Calculated properties

Formula & Symmetry & Method & Density [g/cm³] & Mean distance to the nearest neighbour [Å] & Lattice constant a [Å] & Lattice constant b [Å] & Lattice constant c [Å] & Mean distance from Ge to its 4 nearest neighbours [Å] \\
\hline
Sn3Si3Ge2 & P1 & DFT (r2SCAN) & 5.123 & 2.494 & 6.214 & 6.276 & 6.279 & 2.577 \\